ScZr5Rh6 (Cmmm), (010) surface, 20.7 Å film; mBEEF; theoretical energy gap: 0.00 eV
Al1 Zr2 (Cmcm); MACE-MPA-0 (machine-learned potential); atomic volume: 20.4 A^3/atom
Ag1 La2 P4 Pd3 (C222), Au-for-Pd substitution (Au_{Pd}) (4-fold site), substitution level 1/9; r2SCAN; density of states within about 0.4 eV of the Fermi energy: 0.316 states/eV per atom
Pd1 Rh1 Se3 (R-3); r²SCAN-L; density of states within about 0.4 eV of the Fermi energy: 0.556 states/eV per atom
As1 Au2 Ba2 Sn1 (P-6m2), (11-20) surface, 4.6 Å thick; r2SCAN; electron work function: 3.40 eV
Co2NiPd11Sb2 (I4/mmm); r2SCAN; atomic volume: 15.0 A^3/atom
ordered W0.5Mo0.5S1.5Se0.5 (Cm); HSE06+D3(BJ); theoretical energy gap: 1.35 eV
Ba1 Be2 N2 (I4/mcm); PBEsol; atomic volume: 13.2 A^3/atom
ordered ScSe0.75S0.25 (Cmmm), neutral Se vacancy (V_{Se}) (site 2 of 2), 32-atom supercell, referenced to the pure elements; HSE06 (remark: doubtful: it includes the strain energy of another functional's geometry); ΔE_f: 4.00 eV
ordered ZnTa1.5Nb0.5N4 (R-3m); MACE-MPA-0 (machine-learned potential); atomic volume: 12.0 A^3/atom
Ag1 Mg2 Y1, slab model of the (110) surface, around 7 Å in thickness; PBEsol; a-axis length: 4.962 Å; unit-cell parameter b: 7.018 Å; ⟨d_NN⟩: 2.905 Å; vertical distance between the top and bottom atoms: 6.002 Å
NaPdO6I (P312), (11-20) surface, 10.3 Å film; HLE16; electron affinity: 8.29 eV
Cu2Cr3SbSe8 (R-3m), neutral O interstitial, 28-atom cell; HSE06; total spin moment per cell: 17.45 μB; largest on-site spin moment: 3.042 μB
Mo1 Pd1 Ti2 (Fm-3m), (110) surface, 4.4 Å thick; HSE12s; theoretical energy gap: 0.00 eV
ordered W0.5Mo0.5Te2 (Cmm2), nanosheet, 3-layer; MS1; directional harmonic mean hole mass ⟨1/m_h*⟩⁻¹: 0.476 m_e
TaV5Rh2 (P-4m2), neutral Ta-on-Rh antisite, 32-atom cell; BEEF-vdW; density of states within about 0.4 eV of the Fermi energy: 0.983 states/eV per atom
Al1 Pd1 Ti1 (P63/mmc), neutral Ti-on-Pd antisite (Ti_{Pd}), 36-atom supercell, referenced to the pure elements; r2SCAN; ΔE_f: 1.20 eV
B1 Cu1 O2 (I-42d), (110) surface, 15.2 Å thick; PBEsol; E_surf: 0.52 J/m²
VSn2S5Se (Cm); rVV10; atomic volume: 22.8 A^3/atom
Co3 Cu3 Ni1 (Imm2), (010) surface, 3.5 Å thick; EAM (force field); E_surf: 1.86 J/m²
Mg2La3In4 (C2/m); PET-OMAD-S (machine-learned potential); atomic volume: 26.9 A^3/atom
Al3 Fe4 Si1 (P4/mmm), Ge-for-Al substitution (Ge_{Al}) (14-fold site), substitution level 1/12; r2SCAN (remark: doubtful: it includes the strain energy of another functional's geometry); substitutional energy: 0.54 eV
ordered Cd0.75Zn0.25S (P3m1), As-for-S substitution (As_{S}) (site 5 of 8), substitution level 1/24; HSE06; theoretical widest band gap in the vicinity of the Fermi level: 0.777 eV; theoretical gap between the highest occupied and lowest unoccupied levels: 0.758 eV; total spin moment per cell: 1 μB; largest on-site spin moment: 0.371 μB
Hf1 N4 Nb1 Zr2 (P4/mmm), (110) surface, 11.2 Å thick; r²SCAN+D3(BJ)-ATM; density of states within about 0.2 eV of the Fermi energy: 0.325 states/eV per atom
As4 Ga4 In1 N1 (Cm), (010) surface, 3.9 Å thick; PBEsol; ionization potential: 5.39 eV
La2SnO5 (Pbam); r2SCAN; atomic volume: 13.6 A^3/atom
α-nickel molybdate (C2/m), H-for-O substitution (H_{O}) (site 5 of 5), substitution level 1/16; PBEsol+DMFT; max. long-lived d moment (PM state): 1.851 μB; maximum equal-time d-shell moment: 1.900 μB
Au4 In3 Sb1 (Pmm2); N12 (remark: doubtful: it includes the strain energy of another functional's geometry); formation energy per atom: -0.12 eV per atom
Co7 Fe5 (P3m1), Mn-for-Co substitution (Mn_{Co}) (site 7 of 7), 14.3% Mn doping; HISS; total spin moment per cell: 30.36 μB; largest on-site spin moment: 4.018 μB
CuAl4 (R-3m); r²SCAN+D3(BJ); density of states within about 0.2 eV of the Fermi energy: 0.343 states/eV per atom
ordered InSe0.5S0.5 (Pmn21); HSE06; theoretical minimum direct band gap: 2.352 eV
As2 Ba2 Pt1 (C2/m), (010) surface, 4.3 Å thick; WC; electron affinity: 1.67 eV